Calculated properties

Calculations on the etch step (*O)SiF3 + HF(g) + NH3(g) → *OH + NH3(g) + SiF4(g) (HF breaking the last Si-O back bond, with NH3 as the proton's relay; once the site has reacted with 2 HF) on amorphous SiO2 with 4.1 OH per nm² (at a site where one Si atom starts bonded to F at 1.57, F at 1.57, F at 1.57, O at 1.59 Å, 1.45 nm² cell) with ωB97M-V//r²SCAN+rVV10 (remark: r2SCAN+rVV10 missed its lab check on barriers; a higher saddle may lie on the way; a lower path may exist; one patch of a glass that a learned potential made; one site of one small amorphous model; the saddle covers only a later part of the step; the saddle may be that of another motion; the surface is metastable, as it has a lower form) yield an energy barrier from the start of the reaction path of 0.97 eV and an overall barrier including desorption (largest rise from any state to a later one) of 1.76 eV.